DFT results

[PBEsol ΔSCF on r2SCAN+rVV10 geometries] fluorinated monoclinic HfO2(-111), with 18.3 F per nm², C atom (bonded to H and 2 C) of intact adsorbed acetylacetone (enol), coverage 0.76 per nm² (remark: its lab check passed, but had no case like this; the surface is metastable, as it has a lower form; a bond of the surface opens): core-level C 1s binding energy (from the vacuum level of the adsorbate-free surface, calibrated to one measured line) = 291.95 eV
[scalar-relativistic r2SCAN] P–Xe pair (neutral atoms, isolated), lowest electronic state found, relative to the separated-atom limit (remark: not checked against measurements): interaction energy (2 Å apart) = 3.914 eV, interaction energy (2.2 Å apart) = 2.197 eV, interaction energy (2.4 Å apart) = 1.565 eV, interaction energy (2.6 Å apart) = 1.176 eV, interaction energy (2.8 Å apart) = 0.655 eV, interaction energy (3 Å apart) = 0.355 eV
[PBE0-D3(BJ)/SMD//B3LYP-D4] wet-etch step in which aqueous HF2⁻ cleaves the SiC or SiCO model cluster Si(OH)3-CH2SiH3 at the Si-C bond, 1 further explicit water, etchant at 1 mol/L, associative path (remark: this method missed its lab check; the change with temperature is unreliable; B3LYP-D4 and ωB97M-V disagree, so the saddle may be misplaced; with so few waters the separated reactants lie too high, so the etchant seems too reactive): log10 of the Eyring rate per bond in s⁻¹ (80 °C, 1 mol/L of etchant) = -8.9
[rev-vdW-DF2] dissociation of adsorbed SiClF3 into adsorbed SiClF2 and F on Si/Ti-terminated C54 TiSi2(131) (a < b < c setting) (remark: this method missed its lab check; DFT didn't follow the whole path): activation barrier from the adsorbed reactant = 0.25 eV, energy of the transition state relative to the gas-phase reactant = -0.36 eV
[r2SCAN+rVV10] bare Ru(0001), reaction [C5H14NSi]* + HfCp(OMe)3 → OMe* + [C5H14NSi]Hf(C5H5)(OMe)2* (HfCp(OMe)3 = (cyclopentadienyl)trimethoxohafnium) at a full inhibitor layer of (dimethylamino)trimethylsilane (bound by SiMe3(NMe2) → SiC5H14N* + ½ H2; 1.9 per nm²), 1.57 nm² cell (remark: an unconfirmed saddle): reacting Hf-N distance at the transition state = 2.34 Å, reacting Hf-O distance at the transition state = 2.88 Å, reacting O-Ru distance at the transition state = 2.23 Å
[HSE06 on r2SCAN geometries] InGaZnO4 in the amorphous state, O atom (bonded to 1 In, 2 Ga and 1 Zn; 3.75 Å from the defect) at an O vacancy (charge +2; the missing O was bonded to 1 In, 1 Ga and 1 Zn; nearest metals In at 2.1 Å, Zn at 2.2 Å, Ga at 2.4 Å, Zn at 2.9 Å and Zn at 3.0 Å) (remark: such values missed their lab check; a learned potential made the glass): quadrupole coupling C_Q of ¹⁷O = -4.47 MHz
[RPBE-D3//r2SCAN+rVV10] acetone adsorbed on Si(100)-(2×1), with one Cl on each dimer atom, coverage 0.85 per nm², intact (remark: not checked against measurements; at best metastable, as a reacted form is lower in r2SCAN+rVV10): adsorption energy (negative if bound) = -0.24 eV
[transition-state theory with Eckart tunneling on PW6B95-D3(BJ)//ωB97X-D3(BJ)] the gas-phase oxidative addition MoCl4 + CH3OH → MoH(CH3O)Cl4 (remark: the same calculation in ωB97M-V missed its lab check on rates; needs a change of spin, so may be far slower; may be far slower at low pressure; a path in another spin may be far faster): log10 of the rate constant in cm³ molecule⁻¹ s⁻¹ (100 °C, singlet path, high-pressure limit) = -41.9, log10 of the rate constant in cm³ molecule⁻¹ s⁻¹ (200 °C, singlet path, high-pressure limit) = -36.1, log10 of the rate constant in cm³ molecule⁻¹ s⁻¹ (300 °C, singlet path, high-pressure limit) = -32.3, log10 of the rate constant in cm³ molecule⁻¹ s⁻¹ (400 °C, singlet path, high-pressure limit) = -29.5
[RPBE//rev-vdW-DF2] CH3C(O)NCH(ads) on Ir(111) (remark: the same calculation in rev-vdW-DF2 missed its lab check): formation energy (against CH4(g), NH3(g), H2O(g) and H2(g)) = 4.82 eV
[r2SCAN+rVV10] silicon oxycarbide (amorphous, 9 at% C, 0 at% H, model formula Si42C10O64), reaction Si-C + H2O → Si-OH + H-C of one molecule with one Si-C bond, at one 1.89 Å bond picked as typical, with the attacked Si bonded to 2 O and 2 C, and the leaving C to 4 Si at angles of 84°, 103° and 112° to the bond, with the molecule beside it, before it reacts (remark: the glass is a bond-switching model): distance from the attacked Si to the leaving C = 1.87 Å, distance from the attacked Si to the molecule's O = 3.44 Å, distance from the molecule's O to the transferred H = 0.97 Å, distance from the leaving C to the transferred H = 4.27 Å
[HSE06-D3(BJ)//r2SCAN+rVV10] amorphous WO3 with 4.1 OH per nm² (a model of tungsten's native oxide), carrying the product of O-H* + Ru(EtCp)2 → O-Ru(EtCp)* + EtCpH, reaction Ru(EtCp)* + H2 → RuH* + EtCpH, 1.46 nm² surface unit cell (remark: not checked against measurements; one patch of a glass that a learned potential made; the reference surface relaxed to a lower form): reaction energy (from the separated reactants to the separated products) = 3.11 eV
[scalar-relativistic r2SCAN] Ru–Pd pair (neutral atoms, isolated), lowest electronic state found, relative to the separated-atom limit (remark: not checked against measurements): interaction energy (0.8 Å apart) = 553.6 eV, interaction energy (0.9 Å apart) = 324.9 eV, interaction energy (1 Å apart) = 195.7 eV, interaction energy (1.1 Å apart) = 120.1 eV, interaction energy (1.2 Å apart) = 74.44 eV, interaction energy (1.3 Å apart) = 46.20 eV
[r2SCAN ΔSCF] α-quartz O2Si, P atom occupying a Si lattice site, charge +1, atom: Si with 4 O at 1.60 to 1.67 Å, 3.1 Å from the defect (remark: such values missed their lab check; the frozen core may make Si's shifts 10 to 20% too large): core-level Si 2p binding-energy shift (relative to the perfect crystal) = 1.33 eV, initial-state part of the Si 2p shift (relative to the perfect crystal) = 1.34 eV, final-state (screening) part of the Si 2p shift (relative to the perfect crystal) = -0.01 eV
[r2SCAN+rVV10] hydroxylated α-Al2O3 substrate, (0001) face, bridging OH site density 15.3 nm⁻², reaction O-H* + SiH2(NEt2)2 → O-SiH2(NEt2)* + HNEt2 (first ligand exchange), surface cell area 1.37 nm² (remark: this method missed its lab check on barriers): activation barrier (from the adsorbed state) = 0.62 eV, transition-state energy (relative to the separated reactants) = -0.17 eV, reverse barrier (from the adsorbed products) = 1.20 eV, overall barrier (largest rise from any state to a later one, desorption included) = 0.62 eV
[RPBE//r2SCAN+rVV10] reorganized amorphous Si3N4 surface with NH2 and NH terminations after displacement of 0.9 NH2 nm⁻² by F, reaction NH2(surface) + HF(g) → F(surface) + NH3(g), surface unit cell of 1.16 nm² (remark: not checked against measurements; its edge-sharing tetrahedra may be unusually reactive; one patch of a glass that a learned potential made): mean reaction energy (from zero up to this coverage) = -1.20 eV
[transition-state theory on optB88-vdW//r2SCAN+rVV10 (no better than guessing on published processes)] clean copper (111) versus OH-terminated amorphous SiO2 (4.1 OH/nm²), initial uptake of methoxo(methyl)bis(methylcyclopentadienyl)hafnium after the inhibitor pyridine (100 Pa; a full layer wherever it stays), precursor partial pressure 10 Pa (remark: r2SCAN+rVV10 missed its lab check on sticking probabilities; first steps on ideal surfaces, not a film's selectivity; one patch of a glass that a learned potential made; the limits are for a further step that takes 1 s or no time; the reference surface relaxed to a lower form; the slab has a lower form; this approach missed its lab check on selectivity; uptake on Cu(111) may be too low): lower limit of log10 of the uptake rate on Cu(111) over that on SiO2 (150 °C) = -10.3, lower limit of log10 of the uptake rate on Cu(111) over that on SiO2 (250 °C) = -9.7, lower limit of log10 of the uptake rate on Cu(111) over that on SiO2 (350 °C) = -9.2, upper limit of log10 of the uptake rate on Cu(111) over that on SiO2 (150 °C) = -2.1, upper limit of log10 of the uptake rate on Cu(111) over that on SiO2 (250 °C) = -3.1, upper limit of log10 of the uptake rate on Cu(111) over that on SiO2 (350 °C) = -3.6
[rev-vdW-DF2] reaction MoCpN(CO)2* → MoN(CO)2* + (Cp)* on Mo(110) (remark: this method puts whole depositions too far uphill): reaction energy (each species adsorbed separately) = 0.70 eV
[ωB97X-D3(BJ)] gaseous SiHEt3⁺, doublet, cation of: triethylsilane: zero-point energy = 5.549 eV
[PBE0-D3(BJ)//ωB97X-D3(BJ)] gaseous Ni(dmap), name: (1-dimethylamino-2-propoxo)nickel (remark: not checked against measurements): vertical ionization energy = 6.43 eV, adiabatic ionization energy = 6.27 eV, vertical electron affinity = 0.24 eV
[rev-vdW-DF2] Mo(NtBu)2(NMe2)2 adsorbed on bare Cu(111), coverage 0.67 per nm², intact (remark: the same calculation in r2SCAN+rVV10 missed its lab check): adsorption energy (negative if bound) = -1.35 eV
[optB88-vdW//rev-vdW-DF2] dissociation of adsorbed CH3CH(CH3)NCHCNC(CH3)CH3 into adsorbed CH3CH(CH3)NCHCNC(CH2)CH3 and H on Ni(111) (remark: not checked against measurements): reaction energy (each species adsorbed separately) = 0.20 eV
[r2SCAN] LiPt in P-6m2 (remark: not checked against measurements): electron-phonon coupling constant λ = 0.210, transport electron-phonon coupling constant λ_tr (along a) = 0.210, transport electron-phonon coupling constant λ_tr (along c) = 0.125, logarithmic average phonon energy ω_log = 15.4 meV
[BEEF-vdW on rescaled rev-vdW-DF2 geometries] Br in place of one Si atom 4.9 Å below the Ni/Si-terminated NiSi(111) surface, axes b < a < c (remark: the same calculation in rev-vdW-DF2 missed its lab check on pure metals): substitution energy (Br taken from gaseous HBr minus ½ H2, Si returned to solid Si) = 3.27 eV